Simulation summary

α-cristobalite SiO2(101) with 4.9 single silanols per nm², band of the In-O stretch of O bonded to Hf and In (one mode per cell) at the reacting site after the step Hf-O-H* + InMe3 → Hf-O-InMe2* + CH4 (earlier: HfCl4 binds at O-H and loses Cl as HCl, then H2O replaces the grafted group's Cl with OH, releasing HCl (three times)), 1.6 nm² cell by DFT-PBEsol (remark: such values missed their lab check in r2SCAN+rVV10; noisy force constants; the product may have lower forms; less sure, as it couples to atoms that were held) => harmonic wavenumber 441 cm-1
amorphous InGaZnO4 with 6.9 OH/nm², band of the Ga-O stretch of O bonded to Ga and Si (one mode per cell) at the reacting site after the step O-SiH2(NHtBu)* + H2O → O-SiH2(OH)* + tBuNH2 (earlier: SiH2(NHtBu)2 binds at O-H and loses NHtBu as tBuNH2), supercell cross-section 1.2 nm² by r2SCAN+rVV10 (remark: such values missed their lab check in r2SCAN+rVV10; one small patch, and a learned potential made the glass; the product may have lower forms) => harmonic wavenumber 538 cm-1, harmonic wavenumber with D in place of H 492 cm-1
hydroxylated monoclinic HfO2(001), with 7.6 bridging OH per nm², band of the antisymmetric Hf-O stretch of O bonded to three Hf (the 2nd highest in wavenumber of 3 such; one mode per cell) at the reacting site after the step O-H* + O-HfCl3* → (O)2HfCl2* + HCl (earlier: HfCl4 binds at O-H and loses Cl as HCl; one surface proton had also moved), 1.1 nm² cell by rev-vdW-DF2 (remark: such values missed their lab check in r2SCAN+rVV10; the product may have lower forms) => harmonic wavenumber 627 cm-1
β-Si3N4(0001) surface terminated with 6.0 NH2 and 6.0 NH per nm², band of the antisymmetric C-H stretch of CH3 bonded to O (4 modes per cell) at the reacting site after the step N-H* + Si(nPr)(OMe)3 → N-Si(nPr)(OMe)2* + MeOH, supercell cross-section 1.5 nm² by DFT-PBEsol (remark: such values missed their lab check in r2SCAN+rVV10; the product may have lower forms) => harmonic wavenumber (intensity-weighted mean) 2989 cm-1
otherwise H-covered Si(001)-2×1, band of the antisymmetric deformation of SiH3 bonded to Si (2 modes per cell) at the reacting site after the step SiH3CH3(g) → SiH3* + CH3* (at the two atoms of one dimer (bare Si and bare Si)), 2.4 nm² cell by r2SCAN+rVV10 (remark: the product may have lower forms) => harmonic wavenumber (intensity-weighted mean) 937 cm-1, harmonic wavenumber with D in place of H 671 cm-1
uncovered (110) face of molybdenum, band of the bend of CH bonded to two C and Ru (mixed with the C-C stretch of CH bonded to two C and Ru; the highest in wavenumber of 6 such; 2 modes per cell) at the reacting site after the step RuCp2 → Ru(C5H5)* + C5H5*, supercell cross-section 1.1 nm² by r2SCAN+rVV10 (remark: such values missed their lab check in r2SCAN+rVV10; the product may have lower forms) => harmonic wavenumber (intensity-weighted mean) 1445 cm-1, harmonic wavenumber with D in place of H 1325 cm-1
A-type La2O3, complex formed by zirconium at the lanthanum position and the oxygen self-interstitial, charge +1, at a 6-fold site of O, C1 symmetry, further mode above the host's phonon bands: the only one, largest on an O with 1 Zr, 3 La and 5 O as neighbours by DFT-r2SCAN => harmonic wavenumber 614 cm-1
Ir(111) with 0.25 ML of O in fcc hollows, (2×2), band of the rock of CH2 bonded to two C (mixed with the rock of CH3 bonded to C; the lower in wavenumber of 2 such; one mode per cell) at the reacting site after the step Ru(EtCp)2 → C14H17Ru* + H* (Ru(EtCp)2 dissociates at a C-H bond of an ethyl's CH3), supercell cross-section 1.0 nm² by rev-vdW-DF2 (remark: such values missed their lab check in r2SCAN+rVV10; the product may have lower forms) => harmonic wavenumber 765 cm-1
α-Al2O3 in R-3c, complex formed by silicon at the aluminum position and silicon at the aluminum position, charge -2, C3 symmetry, local vibrational mode: the highest of 2, 2-fold degenerate by DFT-r2SCAN (remark: its lab check passed, but had no case like this) => harmonic wavenumber 977 cm-1, harmonic wavenumber (³⁰Si in place of ²⁸Si at the defect's Si) 966 cm-1
wurtzite GaN in P63mc, Sc on Ga's site next to interstitial N, charge 0, C1 but nearly Cs symmetry, local vibrational mode: the 3rd highest of 3, in a phonon gap by HSE06 at r2SCAN's lattice (remark: its lab check passed, but had no case like this) => harmonic wavenumber 401 cm-1
hydroxyl-covered monoclinic ZrO2(001) with 7.5 bridged OH groups per nm², band of the Mo-O stretch of O bonded to Mo (one mode per cell) at the reacting site after the step O-H* + MoO2Cl2 → O-MoO2Cl* + HCl, supercell cross-section 1.1 nm² by DFT-PBEsol (remark: such values missed their lab check in r2SCAN+rVV10; the product may have lower forms) => harmonic wavenumber 977 cm-1
bare Ru(0001), band of the symmetric C-H stretch of CH2 bonded to C and Zn (one mode per cell) at the reacting site before the step ZnEt* → Zn* + Et* (earlier: ZnEt2 dissociates at its bond to Et), 1.0 nm² cell by r2SCAN+rVV10 (remark: such values missed their lab check in r2SCAN+rVV10) => harmonic wavenumber 3011 cm-1, anharmonic wavenumber (Morse estimate) 2879 cm-1, harmonic wavenumber with D in place of H 2186 cm-1
diamond-cubic Ge in Fd-3m, complex formed by silicon at a substitutional site and oxygen in an interstitial position, at the measured lattice, charge 0, Cs symmetry, local vibrational mode: the 2nd highest of 4 by DFT-HSE06 => harmonic wavenumber (64-site cell, one k-point) 496 cm-1
zinc-blende InP, complex formed by silicon at the indium position and a phosphorus vacancy defect, charge 0, Cs symmetry, local vibrational mode: the 3rd highest of 6 by PBEsol at r2SCAN's lattice (remark: may lie within the host's longitudinal optical band) => harmonic wavenumber (64-site cell, one k-point) 337 cm-1
wurtzite ZnO, complex formed by silicon at the zinc position and tin at the zinc position, charge +2, Cs symmetry, local vibrational mode: the 3rd highest of 6 by PBEsol at r2SCAN's lattice (remark: its lab check passed, but had no case like this) => harmonic wavenumber 794 cm-1